ZrSiC₂ (space group R3m, rhombohedral) | SCAN+rVV10 | hole mass (harmonic mean over directions): 0.812 m_e